DFT results

Crystal & Case & Theory & Remark & Result \\
\hline
W(CO)₆ on the bare CoSi₂(111) surface, terminated by a complete Si-Co-Si trilayer & associative (non-dissociative) adsorption at 0.91 nm⁻² & r2SCAN+rVV10 & partly dissociated, with a bond stretched by over 18%; at best metastable, as a reacted form is lower in r2SCAN+rVV10 & Bader net charge on the adsorbed molecule or its fragments -2.48 e; ΔΦ -0.14 eV \\
SiFCH₃ adsorbed at the (011) face of PtSi with Si termination (axis convention b < a < c) & - & rev-vdW-DF2 & - & net adsorbate charge (Bader partitioning of the electron density) 0.21 e; work function change upon adsorption at one adsorbate per 1.58 nm² -0.11 eV; maximum harmonic vibrational wavenumber of the adsorbate 3034 cm^-1 \\